{"compound": "freestanding (011)-oriented ZrO2 thin film 8 cation layers thick, cut from the ferroelectric orthorhombic Pca2_1 phase", "system": "polar c axis, F⁻ adsorption on the positive face and F-for-O substitution on the negative face, 2 of each per 38 Å² surface cell", "method": "one-shot HSE06 on r2SCAN+rVV10 orbitals and geometries", "remark": "this method missed its lab check; it may have no barrier to the lower form; only metastable; the k-mesh can miss a band edge", "IE from the bulk valence band edge (P⁺ face) [eV]": 7.05, "ionisation energy I from bulk Ev at the surface with negative bound charge [eV]": 6.74}
{"compound": "unsupported 8-cation-layer Hf0.5Zr0.5O2 (111) slab cleaved from the monoclinic P21/c phase", "system": "alternating Hf and Zr planes, in-plane lattice parameters relaxed, as-cut areas used, clean surfaces", "method": "one-shot HSE06 on r2SCAN+rVV10 orbitals and geometries", "remark": "this method missed its lab check; the k-mesh can miss a band edge", "IP (bulk VBM, higher-vacuum-level side) [eV]": 8.04, "ionisation potential from the bulk valence band maximum at the lower-vacuum-level face [eV]": 8.01}